Simulation summary

Within harmonic transition-state theory on RPBE//rev-vdW-DF2, H2O* dissociation to OH* + H* on F/Mo(110) with 10.7 F atoms/nm² (1.12 nm² surface supercell) (remark: the layer has a lower arrangement that the search missed; the barrier may be too high, as the path starts above the reactants' lowest state; any barrier to entering the layer is left out) is found to have a log₁₀ of the reaction probability per gas-surface collision at 300 °C, without blocking by the layer of -7.6.

Within harmonic transition-state theory on rev-vdW-DF2, the reaction Ru(PhEt)(chd)* → Ru(cyclo[CH2CHCHCHCHCH])(PhEt)* + H* on Ru(0001) precovered with 5.0 H per nm² (1.59 nm² cell, PhEt: ethylbenzene, chd: 1,3-cyclohexadiene) (remark: this method missed its lab check on clean surfaces' barriers; the search may have missed a lower arrangement of the layer; any barrier to entering the layer is left out; may be too fast, as any rise to the separated fragments isn't counted) is found to have a log₁₀ of the reaction probability per gas-surface collision at 300 °C, without blocking by the layer of 0.0.